{"formula": "4H polytype of SiC containing 10^20 Al dopant atoms/cm³ after 2100 °C growth in a 10^−4 bar hydrogen ambient with anion share 1 followed by annealing at 1600 °C", "xc": "HSE06 defect energies in mass action", "remark": "hydrogen from H2 or its compound with the anion, whichever gives it the lower chemical potential", "log₁₀ of the free-hole density nh in cm⁻³": 18.92, "log₁₀ of the solubility C_sol in cm⁻³": 20.20, "dopant supersaturation [eV]": -0.172}